At the r2SCAN level, the (001) facet of monoclinic Ba$_2$TiO$_4$ (Ba-terminated, with O beneath) shows a perpendicular relaxation of the outermost barium atoms away from the slab's central plane of -0.17 Å. At the r2SCAN level, the (10-10) surface of Ti10Si7 (P-31m) (ending in 2 Si over 2 Ti) shows a perpendicular relaxation of the outermost silicon atoms away from the slab's central plane of -0.02 Å. At the r2SCAN level, the (10-11) facet of C14 Laves phase TiCr$_2$ (terminated by half a layer of Cr, with TiCr beneath) shows a perpendicular relaxation of the outermost chromium atoms away from the slab's central plane of -0.20 Å. According to r2SCAN, the (103) facet of Hf$_2$Cd (I4/mmm, #139) (Hf$_2$Cd-terminated, with Hf$_2$Cd beneath) has a perpendicular relaxation of the outermost hafnium atoms away from the slab's central plane of -0.06 Å and a perpendicular relaxation of the outermost cadmium atoms away from the slab's central plane of 0.10 Å. At the r2SCAN level, the (101) facet of ScNi$_2$P$_2$ (I4/mmm, #139) (P-terminated, with Ni beneath) shows a perpendicular relaxation of the outermost phosphorus atoms away from the slab's central plane of -0.04 Å. According to r2SCAN, the (001) facet of antipolar orthorhombic ZrO$_2$ (O-terminated, with Zr beneath) has a perpendicular relaxation of the outermost oxygen atoms away from the slab's central plane of -0.10 Å. At the r2SCAN level, the (101) facet of ScRh$_2$Si$_2$ (I4/mmm, #139) (terminated by half a layer of Sc, with Rh beneath) shows a perpendicular relaxation of the outermost scandium atoms away from the slab's central plane of -0.44 Å. At the r2SCAN level, the (112̄0) hexagonal BaHfSi₃O₉ surface (P6̄c2) (terminated by a half layer of Si₂O₄ over O) shows a perpendicular relaxation of the outermost silicon atoms away from the slab's central plane of -0.67 Å and a perpendicular relaxation of the outermost oxygen atoms away from the slab's central plane of -0.09 Å. At the r2SCAN level, the (10-12) facet of LaPdSbO$_6$ (P-31c, #163) (terminated by 2 O, with 2 O and PdSb beneath) shows a perpendicular relaxation of the outermost oxygen atoms away from the slab's central plane of 0.00 Å. According to r2SCAN, the (111) surface of Heusler Pd2TiSn (Fm-3m) (ending in half a plane of Sn over Pd) has a perpendicular relaxation of the outermost tin atoms away from the slab's central plane of -0.26 Å. According to r2SCAN, the (101) facet of NiCu$_2$Zn$_5$ (I4/mmm, #139) (terminated by half a layer of Zn, with Zn and Cu beneath) has a perpendicular relaxation of the outermost zinc atoms away from the slab's central plane of -0.23 Å. At the r2SCAN level, the (02-21) facet of Ir$_3$Se$_8$ (R-3, #148) (terminated by 3 Se, with Se beneath) shows a perpendicular relaxation of the outermost selenium atoms away from the slab's central plane of -0.05 Å. According to r2SCAN, the (10-10) facet of BaScPd$_2$Ga$_2$ (P-3m1, #164) (PdGa-terminated, with BaSc beneath) has a perpendicular relaxation of the outermost palladium atoms away from the slab's central plane of -0.25 Å and a perpendicular relaxation of the outermost gallium atoms away from the slab's central plane of -0.16 Å. According to r2SCAN, the (100) surface of SrIrIn5 (P4/mmm) (ending in half a plane of In over SrIrIn2) has a perpendicular relaxation of the outermost indium atoms away from the slab's central plane of -0.04 Å. According to r2SCAN, the (010) monoclinic La₂ScAlS₆ surface (P2₁/c) (terminated by S over S and La) has a perpendicular relaxation of the outermost sulfur atoms away from the slab's central plane of -0.21 Å. According to r2SCAN, the (0001) facet of Ni$_3$Sn$_4$ (R-3m, #166) (Sn-terminated, with Ni beneath) has a perpendicular relaxation of the outermost tin atoms away from the slab's central plane of -0.13 Å. At the r²SCAN+rVV10 level, the (010) facet of CuGaTeSe (Cc, #9) (Cu-terminated, with GaTeSe beneath) shows a perpendicular relaxation of the outermost copper atoms away from the slab's central plane of -0.67 Å. At the r2SCAN level, the (0001) facet of Sc$_9$Ga$_3$O$_2$ (P-3m1, #164) (Sc$_3$Ga-terminated, with O beneath) shows a perpendicular relaxation of the outermost scandium atoms away from the slab's central plane of 0.05 Å and a perpendicular relaxation of the outermost gallium atoms away from the slab's central plane of -0.11 Å. At the r2SCAN level, the (001) facet of BaCu$_2$Ge$_2$O$_7$ (Pnma, #62) (terminated by 2 O, with 2 Cu beneath) shows a perpendicular relaxation of the outermost oxygen atoms away from the slab's central plane of 0.08 Å. At the r2SCAN level, the (10-11) facet of ScHfN$_2$ (R-3m, #166) (terminated by half a layer of Sc, with N beneath) shows a perpendicular relaxation of the outermost scandium atoms away from the slab's central plane of -0.15 Å. At the r2SCAN level, the (011) surface of Cd3(BO3)2 (Pnnm) (ending in O over CdO) shows a perpendicular relaxation of the outermost oxygen atoms away from the slab's central plane of -0.19 Å. At the r2SCAN level, the (010) facet of Ba$_2$AgSi$_3$ (Fddd, #70) (terminated by half a layer of Ba, with AgSi$_2$ beneath) shows a perpendicular relaxation of the outermost barium atoms away from the slab's central plane of -0.04 Å. At the r²SCAN+rVV10 level, the (021) facet of CoC$_4$N$_2$H$_4$Cl$_2$ (Cmmm, #65) (terminated by 0.5 Cl (out of C$_2$Cl), with 2 H, C$_2$Cl$_{0.5}$ (out of C$_2$Cl) and CoN$_2$ beneath) shows a perpendicular relaxation of the outermost chlorine atoms away from the slab's central plane of -1.58 Å. At the r2SCAN level, the (131) surface of VCrB3 (Cmcm) (ending in B over CrB2) shows a perpendicular relaxation of the outermost boron atoms away from the slab's central plane of -0.06 Å. According to r²SCAN+rVV10, the (310) facet of Cd$_2$ZnTe$_2$Se (Cmc2$_1$, #36) (CdTe-terminated, with CdZnTeSe beneath) has a perpendicular relaxation of the outermost cadmium atoms away from the slab's central plane of -0.67 Å and a perpendicular relaxation of the outermost tellurium atoms away from the slab's central plane of 0.26 Å. According to r²SCAN+rVV10, the (100) surface of InTe2Se (P21/m) (ending in TeSe over Te) has a perpendicular relaxation of the outermost selenium atoms away from the slab's central plane of 0.21 Å and a perpendicular relaxation of the outermost tellurium atoms away from the slab's central plane of 0.03 Å. According to r2SCAN, the (001) facet of Y$_3$Ga$_9$Al$_2$ (Immm, #71) (Y-terminated, with 2 Ga beneath) has a perpendicular relaxation of the outermost yttrium atoms away from the slab's central plane of -0.22 Å. At the r2SCAN level, the (001) facet of TiCo$_2$B$_4$ (Immm, #71) (Co-terminated, with B beneath) shows a perpendicular relaxation of the outermost cobalt atoms away from the slab's central plane of -0.07 Å. At the r2SCAN level, the (10-11) surface of In6Bi (R-3) (ending in In over In and In) shows a perpendicular relaxation of the outermost indium atoms away from the slab's central plane of -0.23 Å. According to r2SCAN, the (301) surface of Al8Si (I4/mmm) (ending in Al8Si over Al8Si) has a perpendicular relaxation of the outermost aluminum atoms away from the slab's central plane of 0.08 Å and a perpendicular relaxation of the outermost silicon atoms away from the slab's central plane of -0.02 Å. According to r2SCAN, the (110) surface of Sc2Pt2In (P4/mbm) (ending in half a plane of In over Sc) has a perpendicular relaxation of the outermost indium atoms away from the slab's central plane of -0.07 Å. According to r2SCAN, the (110) facet of quaternary Heusler CrFeCoGa (F-43m, #216) (CrFeCoGa-terminated, with CrFeCoGa beneath) has a perpendicular relaxation of the outermost iron atoms away from the slab's central plane of 0.00 Å, a perpendicular relaxation of the outermost cobalt atoms away from the slab's central plane of 0.00 Å, a perpendicular relaxation of the outermost chromium atoms away from the slab's central plane of -0.01 Å and a perpendicular relaxation of the outermost gallium atoms away from the slab's central plane of 0.09 Å.